Simulation summary

zinc blende ZnO with Mg on 4.17% of the cation sites (stress-free, one quasi-random Zn46Mg2O48 cell) was studied in HSE06 on r2SCAN+rVV10 geometries (remark: not checked against measurements), where its E$_{VBM}$ − E$_{VBM}$(wurtzite), aligned at the anions equals 0.01 eV and its conduction band minimum relative to that of the wurtzite phase, anion-aligned equals -0.11 eV. layered hexagonal GaN alloyed with Ca and Ta (33.3% and 16.7% of the cation sublattice, respectively), flat layers imposed (stress-free, Ga$_{24}$Ca$_{16}$Ta$_8$N$_{48}$ SQS supercell, one configuration) was studied in HSE06 on r2SCAN+rVV10 geometries (remark: not checked against measurements), where its E$_{VBM}$ − E$_{VBM}$(wurtzite), aligned at the anions equals -0.38 eV and its conduction band minimum relative to that of the wurtzite phase, anion-aligned equals -0.02 eV. layered hexagonal (held flat) AlN with B on 16.7% of the cation sites, with the dopants filling adjacent basal planes in turn (stress-free, Al40B8N48 cell) was studied in HSE06 on r2SCAN+rVV10 geometries (remark: not checked against measurements), where its E$_{VBM}$ − E$_{VBM}$(wurtzite), aligned at the anions equals 0.37 eV and its conduction band minimum relative to that of the wurtzite phase, anion-aligned equals -0.43 eV. rocksalt-structured Al$_{0.67}$Sc$_{0.33}$N with substitutional B at a cation fraction of 16.7% (stress-free, Al$_{24}$Sc$_{16}$B$_8$N$_{48}$ SQS supercell, one configuration) was studied in HSE06 on r2SCAN+rVV10 geometries (remark: not checked against measurements), where its E$_{VBM}$ − E$_{VBM}$(wurtzite), aligned at the anions equals 0.50 eV and its conduction band minimum relative to that of the wurtzite phase, anion-aligned equals -0.16 eV.